Simulation summary

Bi2CuMnO6 (bismuth copper manganese oxide) (C2) | r2SCAN+U | nearest neighbours (Mn–O) 1.90 Å | nearest neighbours (Cu–O) 1.94 Å | nearest neighbours (Bi–O) 2.26 Å
C10H10AuN2O2S8 (P2_1/c) | r2SCAN+rVV10 | nearest neighbours (H–O) 0.97 Å | nearest neighbours (H–C) 1.09 Å | nearest neighbours (N–C) 1.36 Å | nearest neighbours (C–C) 1.38 Å | nearest neighbours (C–S) 1.65 Å | nearest neighbours (Au–S) 2.33 Å
CrTi2Te6 (chromium titanium telluride) (P-3m1) | r2SCAN+rVV10 | nearest neighbours (Cr–Te) 2.69 Å | nearest neighbours (Ti–Te) 2.77 Å
BaFe2Ga3 intermetallic (Cmcm) | r²SCAN | nearest neighbours (Fe–Ga) 2.52 Å | nearest neighbours (Ba–Ga) 3.33 Å